Computed values

Task: estimate the r²SCAN+rVV10 result for a (001) slab of tetragonal CdNa2SiSe4 in I-42m (9.9 Å film).
Answer: E_vac − E_VBM 5.83 eV

Task: estimate the r²SCAN+SOC result for neutral antisite scandium on the antimony sublattice in monoclinic Sc6Sb2As3Te in C2/m (36-atom cell, from the pure elements) (remark: doubtful: it includes the strain energy of another functional's geometry).
Answer: defect formation energy 4.25 eV

Q: What does HSE06 give for sulfur at the fluorine position in cubic K4H3F in Pm-3m (1 in 4) (remark: doubtful: the run may have ended in a false, metastable or unconverged electronic or spin state)?
A: The calculated maximum bandgap in the neighbourhood of the Fermi energy is 4.145 eV, the calculated HOMO-LUMO gap is 0.000 eV and the highest spin moment of any atom is 0.383 μ_B.

Q: What does LDA give for a (111) slab of cubic Ni in Fm-3m (12.0 Å film) (remark: doubtful: it includes the strain energy of another functional's geometry)?
A: The surface energy γ is 2.53 J m-2.
Measurements on Ni (Fm-3m) find a mean surface energy of 2.3 J/m².

Q: What does rVV10 give for a neutral missing sulfur atom (next to 2 Mo and 1 Ti) in orthorhombic Mo3TiS6Se2 in Pmm2 (24-atom cell)?
A: The DOS near EF (about ±0.4 eV) is 0.281 states/eV per atom.

Q: What does MACE-MPA-0 (machine-learned potential) give for orthorhombic InGeI3 in Cmcm (remark: without LO-TO splitting)?
A: The highest optical phonon frequency at Γ is 142 cm⁻¹.

Task: estimate the BEEF-vdW result for a (101) slab of tetragonal RhMo2V3 in P4/mmm (5.7 Å film).
Answer: E_vac − EF 3.97 eV

Q: What does r2SCAN give for a (001) slab of monoclinic Au4Ca3Ge2 in C2/m (15.9 Å film)?
A: The DOS near EF (about ±0.2 eV) is 0.461 states/eV per atom.

Q: What does BEEF-vdW give for Zr3Ir4 in R-3?
A: The DOS near EF (about ±0.4 eV) is 0.627 states/eV per atom.

Task: estimate the PBEsol result for a (11-20) slab of trigonal IrCuK2H6 in P-3m1 (11.3 Å film).
Answer: E_vac − E_VBM 3.36 eV

Task: estimate the PBEsol result for a neutral Ca vacancy in Cs2CaSe2 in C2/c (30-atom cell, from the pure elements).
Answer: defect formation energy 5.65 eV

Q: What does PBEsol give for a neutral missing tungsten atom in tetragonal MoW4 in I4/m (25-atom cell, W-rich) (remark: doubtful)?
A: The defect formation energy is 3.39 eV.

Q: What does r²SCAN+D4 give for aluminum at the zinc position in tetragonal ZnCdO2 in I-42d (1 in 8)?
A: The energy of substitution is -3.92 eV.

Task: estimate the HSE12s result for orthorhombic ZnCdTe2 in Pmc2_1.
Answer: calculated band gap Eg 1.86 eV

Q: What does HSE06 give for chlorine at the sulfur position in rhombohedral CeCsS2 in R-3m (1 in 14) (remark: doubtful: the moment doesn't fit the electron count, so bands are partly filled on this k-mesh)?
A: The calculated maximum bandgap in the neighbourhood of the Fermi energy is 2.244 eV, the calculated HOMO-LUMO gap is 0.000 eV, the total spin moment per cell is 7.25 μ_B and the highest spin moment of any atom is 0.997 μ_B.

Task: estimate the vdW-DF3-opt1 result for tantalum at the titanium position in monoclinic TiHfGe4 in C2/m (1 in 6) (remark: doubtful: it includes the strain energy of another functional's geometry).
Answer: energy of substitution 0.32 eV